At the PBEsol on HSE06 geometries level, a Fe-for-Ga substitution neighboring an O-for-N substitution (Fe$_\text{Ga}$–O$_\text{N}$) in wurtzite GaN in P6$_{3}$mc (charge +1, spin 5/2, about Cs symmetry, nucleus: Ga with 4 N at 1.94 to 1.95 Å, 3.2 Å from the atom with the most spin) (remark: the isotropic part lacks core polarization) shows a ⁶⁹Ga isotropic hyperfine coupling of 9.10 MHz and an anisotropic part (A∥ − a$_{iso}$)/2 of the ⁶⁹Ga hyperfine interaction of 1.70 MHz.